{"formula": "c-Si", "case": "indium-silicon pair (In_Si–Si_i), charge 0, spin 1/2, about Cs symmetry, nucleus: Si with 4 Si at 2.36 to 2.37 Å, 4.35 Å from the atom with the most spin, mean of 2 alike", "xc": "hybrid DFT (HSE06)", "remark": "probably depends on the cell's size", "site spin magnetisation (Voronoi-cell integration) [electrons]": 0.017, "s contribution to the site's PAW-sphere spin magnetisation [electrons]": 0.006, "p contribution to the site's PAW-sphere spin magnetisation [electrons]": 0.004}
{"formula": "4H-SiC", "case": "vacancy-fluorine pair (V_Si–F_i), 4H polytype, charge -2, spin 1/2, on the quasi-cubic site of Si, about Cs symmetry, nucleus: Si with 4 C at 1.82 to 1.90 Å, 1.82 Å from the atom with the most spin, mean of 2 alike", "xc": "r²SCAN on HSE06 geometries", "site spin magnetisation (Voronoi-cell integration) [electrons]": 0.001}
{"formula": "monoclinic HfO2", "case": "phosphorus-for-oxygen substitution (P_O), charge 0, spin 1/2, on the O site with 3 Hf at a mean 2.08 Å, about C1 symmetry, nucleus: Hf with 6 O at 2.03 to 2.24 Å and 1 P at 2.75 Å, 2.75 Å from the atom with the most spin", "xc": "DD-PBE0 on HSE06 geometries", "remark": "this charge is never the stable one", "site spin magnetisation (Voronoi-cell integration) [electrons]": 0.036}
{"formula": "quartz (SiO2)", "sg": "P3221, No. 154", "case": "aluminum-germanium pair (Al_Si–Ge_Si), charge 0, spin 1/2, about C1 symmetry, nucleus: Si with 4 O at 1.59 to 1.62 Å, 3.5 Å from the atom with the most spin", "xc": "PBEsol on HSE06 geometries", "remark": "HSE06, which gave the structure, may spread the hole too far", "site spin magnetisation (Voronoi-cell integration) [electrons]": -0.001}
{"formula": "β-Si3N4", "sg": "P63/m, No. 176", "case": "antisite nitrogen on the silicon sublattice (N_Si), charge -2, spin 1/2, about C1 symmetry, nucleus: Si with 4 N at 1.72 to 1.77 Å, 2.8 Å from the atom with the most spin", "xc": "r²SCAN on HSE06 geometries", "site spin magnetisation (Voronoi-cell integration) [electrons]": 0.015}